DFT results

Formula; Case; Theory; Remark; Result
α-cristobalite SiO2(101) with 4.9 single silanols per nm²; "etch step (*CH2)2(*O)SiF + H(g) → (*CH2)(*O)SiHF + *CH2• (H• breaking the Si-C back bond, from the Si side; CH2 in place of two of the site's O neighbours), 1.63 nm² cell"; ωB97M-V//r2SCAN+rVV10 with a CCSD(T) cluster correction; "this method missed its lab check on barriers; semilocal DFT tends to lower or remove radicals' barriers"; "intrinsic activation energy (relative to the adsorbed reactant) 0.88 eV; transition state energy with respect to the separated reactants 0.89 eV; Ea,rev 0.71 eV; overall barrier height, max(Ej − Ei) for state j after state i 0.89 eV"
Si(100)-(2×1), with one H on each dimer atom; etch step (*Si)2(*SiH)Si(OH) + H2O(g) + H2O(g) → (*Si)2Si(OH)2 + *SiH2 + H2O(g) (H2O breaking the Si-Si dimer bond, with a second H2O as the proton's relay), 1.18 nm² cell; ωB97M-V//r2SCAN+rVV10; r2SCAN+rVV10 missed its lab check on barriers; "intrinsic activation energy (relative to the adsorbed reactant) 1.35 eV; transition state energy with respect to the separated reactants 0.52 eV; reverse activation barrier relative to the adsorbed products 1.93 eV"